We ran r2SCAN on yttrium orthoaluminate perovskite and found that its Fröhlich effective mass for holes is 2.1 m_0 and its electron Fröhlich mass is 2.1 m_0.
We ran r2SCAN on trigonal ordered Ge0.5Si0.5O2 (space group No. 152) and found that its Fröhlich effective mass for holes is 8.1 m_0 and its electron Fröhlich mass is 0.49 m_0.
When chalcopyrite silver aluminium selenide (space group No. 122) is calculated with r2SCAN, the Fröhlich effective mass for holes is 0.80 m_0 and the electron Fröhlich mass is 0.16 m_0.
We ran r2SCAN on 2H-MoSe2 (space group P63/mmc) and found that its Fröhlich effective mass for holes is 0.96 m_0 and its electron Fröhlich mass is 0.65 m_0.
We ran r2SCAN on wurtzite GaAs (space group P63mc) and found that its Fröhlich effective mass for holes is 0.39 m_0 and its electron Fröhlich mass is 0.054 m_0.
When Ge4SeS3 (space group P-1) is calculated with r2SCAN, the Fröhlich effective mass for holes is 1.2 m_0 and the electron Fröhlich mass is 0.47 m_0.
When Ag2AlBS4 (space group I-4) is calculated with r2SCAN, the Fröhlich effective mass for holes is 1.0 m_0 and the electron Fröhlich mass is 0.26 m_0.
We ran r2SCAN on Mg(BF4)2 (space group C2/m) and found that its Fröhlich effective mass for holes is 9.7 m_0 and its electron Fröhlich mass is 0.63 m_0.
When MgHgSi2P4 (space group I-4) is calculated with r2SCAN, the Fröhlich effective mass for holes is 0.52 m_0 and the electron Fröhlich mass is 0.30 m_0.
We ran r2SCAN on chalcopyrite-ordered In0.5Ga0.5As and found that its Fröhlich effective mass for holes is 0.38 m_0 and its electron Fröhlich mass is 0.033 m_0.
When tetragonal Cu2AlBSe4 (space group No. 82) is calculated with r2SCAN, the Fröhlich effective mass for holes is 0.74 m_0 and the electron Fröhlich mass is 0.16 m_0.
When B4C (space group Cm) is calculated with r2SCAN, the Fröhlich effective mass for holes is 0.61 m_0 and the electron Fröhlich mass is 1.0 m_0.
We ran r2SCAN on tetragonal MgCdSi2As4 (space group No. 82) and found that its Fröhlich effective mass for holes is 0.32 m_0 and its electron Fröhlich mass is 0.24 m_0.
We ran r2SCAN on calcite-type cadmium carbonate and found that its Fröhlich effective mass for holes is 2.0 m_0 and its electron Fröhlich mass is 0.64 m_0.
When cubic ordered ZnSe0.875S0.125 (space group No. 216) is calculated with r2SCAN, the Fröhlich effective mass for holes is 0.65 m_0 and the electron Fröhlich mass is 0.14 m_0.
We ran r2SCAN on GaAl3N4 (space group Pmn21) and found that its Fröhlich effective mass for holes is 1.5 m_0 and its electron Fröhlich mass is 0.30 m_0.
When monoclinic zirconium trisulfide (space group No. 11) is calculated with r2SCAN, the Fröhlich effective mass for holes is 0.95 m_0 and the electron Fröhlich mass is 1.0 m_0.
When cubic ordered Ga0.875Al0.125As (space group No. 216) is calculated with r2SCAN, the Fröhlich effective mass for holes is 0.40 m_0 and the electron Fröhlich mass is 0.062 m_0.
We ran r2SCAN on orthorhombic Mg2OS (space group No. 59) and found that its Fröhlich effective mass for holes is 1.7 m_0 and its electron Fröhlich mass is 0.55 m_0.
We ran r2SCAN on AgAlSi3O8 (space group P-1) and found that its Fröhlich effective mass for holes is 16 m_0 and its electron Fröhlich mass is 0.54 m_0.
We ran r2SCAN on chalcopyrite silver aluminium telluride and found that its Fröhlich effective mass for holes is 0.42 m_0 and its electron Fröhlich mass is 0.14 m_0.
When rhombohedral boron subphosphide (space group No. 166) is calculated with r2SCAN, the Fröhlich effective mass for holes is 0.63 m_0 and the electron Fröhlich mass is 0.42 m_0.
We ran r2SCAN on cubic CaY2O4 (space group No. 227) and found that its Fröhlich effective mass for holes is 2.2 m_0 and its electron Fröhlich mass is 0.74 m_0.
When wurtz-stannite Ag2CdSnS4 is calculated with r2SCAN, the Fröhlich effective mass for holes is 0.81 m_0 and the electron Fröhlich mass is 0.14 m_0.
We ran r2SCAN on Cd3ZnTe4 (space group I-42m) and found that its Fröhlich effective mass for holes is 0.48 m_0 and its electron Fröhlich mass is 0.097 m_0.
We ran r2SCAN on orthorhombic Mg3MoN4 (space group No. 31) and found that its Fröhlich effective mass for holes is 2.3 m_0 and its electron Fröhlich mass is 3.4 m_0.
We ran r2SCAN on arsenopyrite-type iridium pernitride and found that its Fröhlich effective mass for holes is 0.48 m_0 and its electron Fröhlich mass is 2.0 m_0.
When InSe3 (space group P1) is calculated with r2SCAN, the Fröhlich effective mass for holes is 1.4 m_0 and the electron Fröhlich mass is 0.32 m_0.
We ran r2SCAN on cubic ordered GaAs0.25P0.75 (space group No. 215) and found that its Fröhlich effective mass for holes is 0.43 m_0 and its electron Fröhlich mass is 0.33 m_0.
When orthorhombic CdZn4Se4S (space group No. 44) is calculated with r2SCAN, the Fröhlich effective mass for holes is 0.66 m_0 and the electron Fröhlich mass is 0.13 m_0.
When cubic ordered Ga0.75Al0.25N (space group No. 215) is calculated with r2SCAN, the Fröhlich effective mass for holes is 1.3 m_0 and the electron Fröhlich mass is 0.23 m_0.
When rhombohedral ordered Ga0.5Al1.5O3 (space group No. 148) is calculated with r2SCAN, the Fröhlich effective mass for holes is 4.0 m_0 and the electron Fröhlich mass is 0.40 m_0.